Simulation summary

| crystal | symmetry | theory | remark | result |
|---|---|---|---|---|
| CuPN2 | I-42d | r2SCAN50 | - | calculated electronic band gap 6.57 eV |
| Ba4P2ClBr | P2/m | DFT-LDA | doubtful | hole effective mass mh* harmonically averaged over directions 1.375 m_e |
| MgCd2Se2Te | Imm2 | DFT (PBEsol) | - | atomic volume 29.5 Å³ per atom |
| Na3K2H5 | C2/m | r2SCAN meta-GGA | - | formation energy per atom -0.27 eV/atom |
| PbHf2Ba3O9 | P-3m1 | r2SCAN meta-GGA | - | calculated minimum direct energy gap 3.666 eV |
| Pb2GeSiSe8 | C2/m | r2SCAN+rVV10 | - | calculated electronic band gap 0.00 eV |
| indium(I) selenide | Cmcm | r2SCAN meta-GGA | - | electronic DOS in a window of about ±0.2 eV centered on the Fermi energy 0.215 states/eV per atom |
| CdRbPO4 | I-4 | r2SCAN meta-GGA | - | theoretical density 3.654 g/cm^3; avg. NN distance rNN 1.812 Å; a-axis length 5.768 Å; c lattice constant 8.002 Å; average distance from the Rb site to its 4 nearest neighbors 2.817 Å |
| SnNaP | R3m | DFT (PBEsol) | doubtful | static k value 16.5 |
| Li2CrOCl5 | Cm | r2SCAN meta-GGA | - | formation energy per atom -1.54 eV/atom |
| Be4SeTe3 | P-4m2 | DFT (PBEsol) | - | hole effective mass mh* harmonically averaged over directions 0.297 m_e; modulus of rigidity (Hill average) 43.00 GPa; polycrystalline Young's modulus (Hill) 105.4 GPa; second-order elastic constant C11 128.8 GPa; second-order elastic constant C12 21.11 GPa |
| In4P3As | R-3m | HSE06 hybrid DFT | - | second-order elastic constant C33 127.4 GPa; second-order elastic constant C44 47.18 GPa; Poisson's ratio (Voigt–Reuss–Hill average) 0.291; polycrystalline longitudinal elastic wave velocity vl 4.690 km s⁻¹; transverse elastic wave velocity in the polycrystal 2.544 km s⁻¹; Debye characteristic temperature from elastic data 305.7 K |
| Pb3Pt4Ti4Si | Pmm2 | r2SCAN meta-GGA | - | theoretical density 11.36 g/cm^3; avg. NN distance rNN 2.588 Å; a-axis length 4.343 Å; cell parameter along the b axis 8.802 Å; c lattice constant 6.199 Å; average distance from the Pb site to its 4 nearest neighbors 2.739 Å |
| Cd4S3Se | Pmm2 | mBEEF | doubtful: it includes the strain energy of another functional's geometry | formation energy per atom -0.74 eV/atom |
| PdRuV6 | Pm-3 | DFT (PBEsol) | - | electron-phonon resistivity at 300 K 31.9 micro-ohm cm |
| Zn3Cd4S6Se | R3m | HSE06 hybrid DFT | - | formation energy per atom -0.82 eV/atom |